{"formula": "amorphous HfO2 with 6.7 OH per nm²", "case": "reaction Hf(NMe2)4 → HfC8H24N4(H)* (in which the surface's O-H bond parts, with what it took from the surface in brackets; Hf(NMe2)4 = tetrakis(dimethylamido)hafnium) at a full inhibitor layer of butyl(dimethylamino)dimethylsilane (bound by SiMe2(nBu)(NMe2) + H* → SiC6H15* + C2H7N; 2.5 per nm²), 1.19 nm² cell, gas at 10 Pa", "xc": "transition-state theory on optB88-vdW//r2SCAN+rVV10", "remark": "not checked against measurements; a product has no bond to the surface, and might desorb; one patch of a glass that a learned potential made; with estimated vibrations", "lg(k_rev/s⁻¹), T = 250 °C": 9.2}